Q: What does DFT (r2SCAN) give for a film with its surfaces parallel to the (001) planes of IrPt (≈8-Å-thick layer)?
A: The N(E) within ~0.2 eV of EF is 1.207 states/eV per atom.

Q: What does DD-r²SCANH give for Ir_Zn in wolframite-type ZnWO₄ (substituted fraction x = 1/4)?
A: The calculated electronic gap between occupied and empty levels is 0.000 eV.

Q: What does DFT (PBEsol) give for Zr substituting for Hf in Hf3AuCu2Zn3 (space group P31m) (1 in 9)?
A: The N(E) within ~0.4 eV of EF is 0.610 states/eV per atom.

Q: What does r²SCAN+D3(BJ) give for N_O (next to 1 V) in TaV₃O₁₀ (space group P4̄m2, tetragonal) (doped with 5% nitrogen)?
A: The calculated widest gap in the density of states around EF is 1.095 eV and the calculated electronic gap between occupied and empty levels is 1.095 eV.